Computed values

## amorphous mixed oxide of indium, gallium and zinc in the atomic proportions 1:4:1, O atom (bonded to 1 In and 2 Ga; 3.99 Å from the defect) at an O vacancy holding two H (charge +2; as one H on metal and a hydroxyl; the missing O was bonded to 3 Ga; nearest metals Ga at 1.5 Å, Zn at 2.9 Å, Ga at 3.0 Å, Ga at 3.0 Å and Ga at 3.0 Å)
LAK on r2SCAN geometries results
remark: such values missed their lab check; a learned potential made the glass; includes a lasting rearrangement of the glass; the sign means little, as η is near 1
¹⁷O quadrupolar coupling constant C_Q: 5.15 MHz

## Ga(C$_2$H$_5$)$_2$(CH$_3$O) + CH$_3$OH → Ga(C$_2$H$_5$)(CH$_3$O)$_2$ + C$_2$H$_6$ TS (protolysis, gas phase), singlet path
ωB97X-D3(BJ) results
length of the Ga-C bond being cleaved: 2.21 Å
bond order (Mayer) of the Ga–C bond undergoing cleavage: 0.56
length of the H-O bond being cleaved: 1.23 Å
bond order (Mayer) of the H–O bond undergoing cleavage: 0.43
Ga-O distance (forming bond): 1.98 Å
MBO of the forming Ga–O bond: 0.54

## amorphous mixed oxide of indium, gallium and zinc in the atomic proportions 1:3:2, Ga atom (bonded to 4 O at 1.81 to 1.88 Å) (the highest in coupling of 3 such), defect-free, quenched sample 6
r²SCAN results
remark: such values missed their lab check; a learned potential made the glass
C_Q (e²qQ/h) of ⁷¹Ga: 19.4 MHz
EFG asymmetry parameter η: 0.73

## O_i near the SiO$_2$/Si$_{0.75}$Ge$_{0.25}$(001) interface, Si$_{0.75}$Ge$_{0.25}$ strained to Si, 0.8 Å into the Si0.75Ge0.25 from interface 2, bonded to 2 Si at charge 0, bonded to 2 Si at charge -2
HSE06 results
remark: one site in one model; shallow levels aren't counted
charge state stable throughout the band gap of Si$_{0.75}$Ge$_{0.25}$: 0.00 e

## CF$_3$C(O)CC(CF$_3$)O adsorbate on Al/Cu-terminated θ-phase CuAl$_2$(101)
rev-vdW-DF2 results
remark: this method missed its lab check
energy of formation from H$_2$O(g), CH$_4$(g), HF(g) and H$_2$(g): 8.18 eV

## amorphous InGaZnO4 of low density (4.75 g/cm³), In atom (with a share of the trapped electrons; neighbours O at 2.11, 2.15, 2.15 and 2.17 Å; nearest metal Ga at 3.03 Å; 2.01 Å from the defect) at an O vacancy (charge 0; the missing O was bonded to 2 In and 1 Ga; nearest metals Ga at 1.4 Å, In at 2.0 Å, In at 2.0 Å, Ga at 3.1 Å and Zn at 3.1 Å)
r²SCAN results
remark: such values missed their lab check, which had only other elements; a learned potential made the glass
nuclear quadrupole interaction constant C_Q(¹¹⁵In): 258 MHz
EFG asymmetry parameter η: 0.32

## single Nb adatom at a close-packed step of Pt(100)
PBEsol results
remark: the adatom is metastable, as it's lower once it enters or rearranges the surface
ΔE(terrace → step foot): -0.428 eV

## Si$_{0.5}$Ge$_{0.5}$(100):OH,H with OH bonded to each dimer Si and H to each dimer Ge, on alternate sides of the row, reaction O-H* + TiCl4 → O-TiCl3* + HCl (first ligand exchange), 1.22 nm² cell
rev-vdW-DF2//r2SCAN+rVV10 results
remark: r2SCAN+rVV10 missed its lab check on barriers; one random arrangement of the alloy
activation barrier relative to the adsorbed state: 0.50 eV
E$_{TS}$ − E(separated reactants): -0.23 eV
reverse activation barrier measured from the adsorbed final state: 0.36 eV
overall activation energy, largest rise from any state to a later one, with desorption included: 0.50 eV